## NO_ad on the iridium (111) facet already bearing Cp ligands at a surface density of 1.9 nm⁻², lateral cell area: 1.61 nm²
rev-vdW-DF2 results
remark: the layer has a lower arrangement that the search missed
shortest adsorbate-to-substrate N–Ir bond distance: 2.06 angstrom
N-O bond length of the adsorbed species: 1.23 angstrom